Calculated properties

1. Si₄SeS₃ (P1, No. 1): RPA@r2SCAN formation energy from the elements -0.52 eV/atom
2. Hf₈Si (I4/mmm, No. 139): PET-OMat-S (machine-learned potential) formation energy from the elements -0.09 eV/atom
3. Al₄HgZnPt₁₀ (Immm, No. 71): PBEsol formation energy from the elements -0.70 eV/atom
4. PdK₂Se₂ (Cmc2₁, No. 36): PBEsol formation energy from the elements -0.88 eV/atom
5. SnRu (Pm3̄m, No. 221): r2SCAN+SOC formation energy from the elements -0.06 eV/atom
6. MoTaN₂ (P3̄m1, No. 164): MACE-MPA-0 (machine-learned potential) formation energy from the elements -0.66 eV/atom
7. BiRhSr (P2₁/m, No. 11): HSE06 (remark: doubtful: it includes the strain energy of another functional's geometry) formation energy from the elements -0.67 eV/atom
8. GaAlLi₂Te₂Se₂ (P1, No. 1): PET-OMat-S (machine-learned potential) formation energy from the elements -0.83 eV/atom
9. Zn3SSe2 (I-4m2): r²SCAN formation energy from the elements -0.89 eV/atom
10. Bi₂Ag₃CuO₆ (Pc, No. 7): r²SCAN formation energy from the elements -0.68 eV/atom
11. AlMg₅Ca₆ (Immm, No. 71): r²SCAN formation energy from the elements -0.11 eV/atom
12. ZrNaS₂ (R3̄m, No. 166): TM (remark: doubtful: it includes the strain energy of another functional's geometry) formation energy from the elements -1.63 eV/atom
13. Al₂Ga₃As₄Sb (Cm, No. 8): PBEsol formation energy from the elements -0.30 eV/atom
14. HfLi3AuHg (P3m1): vdW-DF-cx (remark: doubtful: it includes the strain energy of another functional's geometry) formation energy from the elements -0.25 eV/atom
15. GaAl₃In₄Zr₈ (I4/mmm, No. 139): PET-MAD-S 1.6 (machine-learned potential) formation energy from the elements -0.49 eV/atom
16. Mg₅SeS₃Te (Cm, No. 8): PET-OMAD-S (machine-learned potential) formation energy from the elements -1.26 eV/atom